Calculated properties

formula; space group; case; theory; remark; result
amorphous In-Ga-O with In:Ga = 2:1; -; "In atom (bonded to 7 O; to 6 O without the defect; 3.98 Å from the defect) at interstitial H (charge -1; as H on metal; nearest metals In at 1.8 Å, Ga at 2.5 Å, Ga at 2.8 Å, Ga at 2.9 Å and Ga at 3.0 Å)"; LAK on r²SCAN geometries; "such values missed their lab check, which had only other elements; a learned potential made the glass; usually not the lowest form at this charge; includes a lasting rearrangement of the glass"; quadrupole coupling C_Q of ¹¹⁵In 223 MHz
orthorhombic titanium disilicide; Cmcm, No. 63; Cd diffusion by exchange with a vacancy, on the Si site, paired with a V_Si, axes a < c < b; DFT-r2SCAN; "not checked against measurements; activation energies built on it missed their lab check"; "migration barrier (along [100]) 0.73 eV; upper bound on the migration barrier (within the (010) plane) 0.77 eV; upper bound on the migration barrier (in all three dimensions) 2.16 eV; top of the highest hop in which the guest moves (above the lowest guest-vacancy pair) 0.34 eV"
layered hexagonal AlN (layers constrained to be planar) with 16.7% of all cations replaced by Y, exclusively in alternate basal planes; -; relaxed lattice, Al40Y8N48 simulation cell; DFT-r2SCAN; not checked against measurements; "lattice constant a 3.414 Å; lattice constant c 4.371 Å"
monoclinic zirconium oxide; P21/c, No. 14; Ta–Mg defect pair (Ta_Zr–Mg_Zr), charge -2, spin 1/2, about C1 symmetry, nucleus: Zr with 7 O at 2.06 to 2.28 Å, 3.45 Å from the atom with the most spin; r²SCAN on HSE06 geometries; "hardly checked against measurements for such a metal; the isotropic part is numerically unsure by about 3 MHz; the isotropic part lacks core polarization; in a test radical the isotropic part was over 25% off the all-electron value"; isotropic ⁹¹Zr hyperfine coupling a -9.77 MHz